Calculated properties

Crystal	Space group	System	Functional	Remark	Result
Fe6Ga	R-3m	(0001) surface, 5.7 Å film	HISS	doubtful: the cells may be in different spin or electronic states, so their differences needn't come from the stated change	magnetization M 2.6 μ_B/atom
Au5Ag5Sn2	C2/m	Cd substituting for Au (next to 7 Ag, 3 Au and 2 Sn), 1 in 15	DFT (r2SCAN)	-	lattice parameter a 13.05 Å; lattice constant b 4.153 Å; lattice parameter c 9.279 Å; doped-site bond distance d_avg, averaged over the 12 nearest neighbours 2.967 Å; change in cell volume per atom 0.486 %